Computed values

PBEsol gives rutile TiO2 in P42/mnm (remark: doubtful: it includes the strain energy of another functional's geometry) an E_form of -3.08 eV/atom. When it is measured, the formation enthalpy is -218 kcal/mol (rutile, 298 K).
SevenNet-0 (machine-learned potential) predicts that Ni2AgInBi in P3m1 has an E_form of 0.02 eV/atom.
r²SCAN predicts that TiMo2NbO8 in C2/m (remark: not the ground state; doubtful: it includes the strain energy of another functional's geometry) has an E_form of -2.56 eV/atom.
LDA predicts that Au2Ag3Cu3 in P4mm has an E_form of 0.00 eV/atom.
revTPSS predicts that VPtNi2Si4 in Pm (remark: doubtful: it includes the strain energy of another functional's geometry) has an E_form of -0.35 eV/atom.
MACE-MPA-0 (machine-learned potential) gives NiCuAl4 in P4/mmm an E_form of -0.22 eV/atom.
SCAN gives ordered Sn0.2Ge0.8 in R3m an E_form of 0.06 eV/atom.
PBE+D3(BJ) gives InSeBr in Pnma an E_form of -0.68 eV/atom.
PBE+D3(BJ) predicts that BiSb3Se2Te4 in R3m has an E_form of -0.19 eV/atom.
WC predicts that Ni3Au4 in Cm (ferromagnetic) has an E_form of 0.12 eV/atom.
MACE-MPA-0+D3(BJ) (machine-learned potential) gives Ta2O5 in Pbam (remark: doubtful: it relaxed to a cell whose proportions differ from the given one's by over 8%) an E_form of -2.91 eV/atom. Experiment gives Ta2O5 (phase not stated) a formation enthalpy of -2100 kJ/mol, or -3.1 eV/atom (298 K).
PBEsol predicts that Bi3AlO6 in R3 has an E_form of -1.58 eV/atom.
LDA predicts that WCo in P-6m2 has an E_form of 0.18 eV/atom.
PET-OMAD-S (machine-learned potential) gives BiNbSe4 in P-6m2 (remark: doubtful: it includes the strain energy of another functional's geometry) an E_form of -0.37 eV/atom.
PBEsol predicts that ordered Al0.5Ga0.5N in R3m has an E_form of -1.04 eV/atom.
r²SCAN gives MoWS4 in P-6m2 (remark: doubtful: it includes the strain energy of another functional's geometry) an E_form of -0.97 eV/atom.